Simulation summary

According to harmonic transition-state theory on rev-vdW-DF2, CH2OH* → CH2* + OH* on Si-terminated C54-TiSi2(111) (remark: this method missed its lab check on barriers) has a log10 of the forward rate constant in s⁻¹ (200 °C) of 6.0, a log10 of the forward rate constant in s⁻¹ (300 °C) of 7.3, a log10 of the forward rate constant in s⁻¹ (400 °C) of 8.2 and a log10 of the backward rate constant in s⁻¹ (300 °C, per site at unit coverages) of -2.7.

At the harmonic transition-state theory on rev-vdW-DF2 level, the surface reaction Co(CH2CHCH2)(CO)3(ads) + O(ads) → Co(CH2CHCH)(CO)3(ads) + OH(ads) on Co(0001) (remark: this method missed its lab check on barriers) shows a log10 of the forward rate constant in s⁻¹ (200 °C, per site at unit coverages) of 3.0, a log10 of the forward rate constant in s⁻¹ (300 °C, per site at unit coverages) of 4.8, a log10 of the forward rate constant in s⁻¹ (400 °C, per site at unit coverages) of 6.1 and a log10 of the backward rate constant in s⁻¹ (300 °C, per site at unit coverages) of 2.1.

At the harmonic transition-state theory on RPBE//rev-vdW-DF2 level, the reaction Ir(Me-amd)* → Ir* + Me-amd* on Al/Ir-terminated IrAl(110) (Me-amd: N,N'-dimethylacetamidinate) shows a log10 of the forward rate constant in s⁻¹ (200 °C) of -0.3, a log10 of the forward rate constant in s⁻¹ (300 °C) of 1.7, a log10 of the forward rate constant in s⁻¹ (400 °C) of 3.0 and a log10 of the backward rate constant in s⁻¹ (300 °C, per site at unit coverages) of 8.8.

According to harmonic transition-state theory on r²SCAN+rVV10//rev-vdW-DF2, the surface reaction CH2C(ads) + O(ads) → CHC(ads) + OH(ads) on Ru(10-15) (remark: the same calculation in rev-vdW-DF2 missed its lab check on barriers) has a log10 of the forward rate constant in s⁻¹ (200 °C, per site at unit coverages) of -2.3, a log10 of the forward rate constant in s⁻¹ (300 °C, per site at unit coverages) of 0.5, a log10 of the forward rate constant in s⁻¹ (400 °C, per site at unit coverages) of 2.4 and a log10 of the backward rate constant in s⁻¹ (300 °C, per site at unit coverages) of -0.9.

At the harmonic transition-state theory on optB88-vdW//rev-vdW-DF2 level, SiClCH3(ads) → CH3(ads) + SiCl(ads) on RhSi(011) with Si termination, MnP structure type, axes b < a < c (remark: the same calculation in rev-vdW-DF2 missed its lab check on barriers) shows a log10 of the forward rate constant in s⁻¹ (200 °C) of 2.7, a log10 of the forward rate constant in s⁻¹ (300 °C) of 4.6, a log10 of the forward rate constant in s⁻¹ (400 °C) of 5.8 and a log10 of the backward rate constant in s⁻¹ (300 °C, per site at unit coverages) of 4.8.

At the harmonic transition-state theory on r²SCAN+rVV10//rev-vdW-DF2 level, the reaction AlH3* + CuI* → AlH3I* + Cu* on Al-terminated θ-CuAl2(001) (remark: the same calculation in rev-vdW-DF2 missed its lab check on barriers) shows a log10 of the forward rate constant in s⁻¹ (200 °C, per site at unit coverages) of 5.0, a log10 of the forward rate constant in s⁻¹ (300 °C, per site at unit coverages) of 6.4 and a log10 of the forward rate constant in s⁻¹ (400 °C, per site at unit coverages) of 7.3.

At the harmonic transition-state theory on RPBE//rev-vdW-DF2 level, the elementary step Al(N(CH3)2)2* + ScI3* → Al(N(CH3)2)2I* + ScI2* on Al3Sc(111) with mixed Al/Sc termination shows a log10 of the forward rate constant in s⁻¹ (200 °C, per site at unit coverages) of -1.5, a log10 of the forward rate constant in s⁻¹ (300 °C, per site at unit coverages) of 0.7, a log10 of the forward rate constant in s⁻¹ (400 °C, per site at unit coverages) of 2.3 and a log10 of the backward rate constant in s⁻¹ (300 °C, per site at unit coverages) of 11.9.

According to harmonic transition-state theory on optB88-vdW//rev-vdW-DF2, c-[C(CH)CHCHCHCH]* + O* → c-[C(C)CHCHCHCH]* + OH* on Rh(211) (remark: the same calculation in rev-vdW-DF2 missed its lab check on barriers) has a log10 of the forward rate constant in s⁻¹ (200 °C, per site at unit coverages) of 5.0, a log10 of the forward rate constant in s⁻¹ (300 °C, per site at unit coverages) of 6.4, a log10 of the forward rate constant in s⁻¹ (400 °C, per site at unit coverages) of 7.4 and a log10 of the backward rate constant in s⁻¹ (300 °C, per site at unit coverages) of 1.9.